Relaxed structures from a DFT study of Pd on Ti's site in TiO2 (P42/mnm)

They can include metastable forms, forms that only their symmetry keeps from distorting, and reference structures, such as a clean host or a free molecule. Many lattices were held, and may come from another functional. Learned potentials proposed many of the starting structures, and made any amorphous part.

A supercell with the defect (96 O, 1 Pd and 47 Ti atoms, charge +1, net moment 1 μB), relaxed in HSE06:
144
Lattice="0 9.1924 8.8595 9.1924 0 -8.8595 0 9.1924 -8.8595" pbc="T T T"
O 7.785 7.792 -14.747
Ti 9.134 9.159 -14.743
O 8.296 5.491 -13.288
Ti 6.939 6.876 -13.293
O 8.303 10.084 -13.281
Ti 9.146 4.527 -11.824
O 7.783 7.783 -11.81
Ti 4.57 9.148 -11.816
O 6.002 10.599 -11.808
O 7.788 12.385 -11.805
Ti 9.159 13.743 -11.818
Ti 6.899 6.933 -10.359
Ti 6.889 11.456 -10.362
O 8.298 5.489 -10.332
O 5.487 8.293 -10.337
O 3.704 10.09 -10.331
O 8.297 10.087 -10.339
O 5.487 12.897 -10.336
O 8.297 14.681 -10.333
Pd 9.187 0.001 -8.855
O 7.791 3.185 -8.854
O 6 5.991 -8.852
O 3.181 7.786 -8.869
O 7.787 7.789 -8.86
Ti 4.599 9.269 -8.87
O 5.998 10.6 -8.866
O 7.788 12.39 -8.86
Ti 4.575 13.698 -8.873
Ti 9.142 13.827 -8.872
Ti 4.667 4.517 -8.83
O 1.387 10.589 -8.848
O 8.296 0.897 -7.359
Ti 6.949 2.336 -7.405
O 5.496 3.697 -7.369
O 3.711 5.482 -7.38
O 8.3 5.491 -7.383
Ti 2.318 6.944 -7.419
Ti 6.855 6.87 -7.408
O 5.491 8.296 -7.382
O 3.702 10.085 -7.383
O 8.295 10.091 -7.393
Ti 2.247 11.443 -7.369
Ti 6.92 11.546 -7.382
O 5.48 12.903 -7.391
O 8.3 14.683 -7.381
Ti 6.837 16.039 -7.397
O 0.903 8.293 -7.341
Ti 9.187 9.193 -6.019
O 6.005 1.398 -5.896
O 3.195 3.193 -5.891
O 7.79 3.186 -5.902
Ti 4.528 4.635 -5.908
O 1.404 6 -5.899
O 6.008 6.005 -5.895
O 3.194 7.789 -5.908
O 7.795 7.793 -5.904
Ti 4.61 9.149 -5.916
O 1.407 10.605 -5.898
O 5.991 10.609 -5.909
O 3.192 12.389 -5.902
O 7.772 12.391 -5.912
Ti 4.521 13.833 -5.923
O 5.996 15.193 -5.905
Ti 2.361 2.283 -4.461
Ti 6.829 2.315 -4.458
Ti 6.955 6.881 -4.471
O 8.276 10.117 -4.473
Ti 6.812 11.517 -4.468
O 3.698 0.894 -4.423
O 5.49 3.706 -4.419
O 3.705 5.495 -4.426
O 8.297 5.495 -4.423
Ti 2.265 6.892 -4.423
O 0.896 8.3 -4.425
O 5.498 8.305 -4.427
O 3.699 10.087 -4.429
Ti 2.341 11.479 -4.445
O 0.897 12.903 -4.423
O 5.485 12.901 -4.437
O 3.706 14.68 -4.419
O 5.478 17.483 -4.422
Ti 9.098 9.321 -3.084
O 3.176 3.186 -2.954
Ti 4.658 4.652 -2.956
O 1.413 6.007 -2.954
O 6.003 6.012 -2.951
O 3.193 7.788 -2.953
Ti 0.041 9.248 -2.978
Ti 4.586 9.169 -2.965
O 5.999 10.6 -2.958
O 7.787 12.383 -2.955
Ti 4.637 13.805 -3.001
O 7.824 7.8 -2.933
O 1.405 10.6 -2.949
O 3.203 12.385 -2.948
O 1.395 15.216 -2.933
O 6 15.182 -2.946
O 3.17 16.991 -2.929
Ti 2.288 2.341 -1.526
O 0.894 3.705 -1.479
O 3.705 5.489 -1.477
Ti 2.31 6.847 -1.495
Ti 6.88 6.957 -1.488
O 0.893 8.301 -1.477
O 5.49 8.302 -1.483
O 3.704 10.089 -1.473
O 8.286 10.093 -1.507
Ti 6.868 11.465 -1.474
Ti 2.309 11.551 -1.489
O 0.902 12.9 -1.477
O 5.5 12.884 -1.472
O 3.729 14.652 -1.473
Ti 2.422 15.925 -1.471
O 0.892 17.492 -1.46
Ti 0 9.16 -0.066
O 3.181 3.184 0
Ti 0.003 4.665 -0.01
O 1.406 6.003 0.001
O 6.014 6.02 0.002
O 3.193 7.79 0.007
O 7.791 7.802 0.005
Ti 4.559 9.242 -0.001
O 1.403 10.6 0.002
O 6.006 10.596 0.005
O 3.2 12.384 0.003
O 1.406 15.202 -0.007
Ti 2.241 11.47 1.447
O 0.898 3.708 1.485
O 3.694 5.495 1.472
Ti 2.352 6.929 1.476
O 0.893 8.299 1.463
O 5.483 8.296 1.487
O 3.705 10.089 1.477
O 0.9 12.896 1.48
Ti 0.049 4.587 2.94
Ti 4.639 9.172 2.944
O 1.403 10.593 2.949
Ti 0.065 13.799 2.947
O 1.399 6.011 2.965
O 3.18 7.792 2.958
Ti 2.193 6.95 4.441
O 0.876 8.318 4.425
O 0.885 12.886 4.431
O 1.396 10.564 5.932
